Sr2TcO4 [I4/mmm] by OFR2 → calculated band gap 0.00 eV
SnCu₂Mn [I4/mmm, #139] by GGA-PBEsol (remark: not the ground state) → calculated band gap 0.00 eV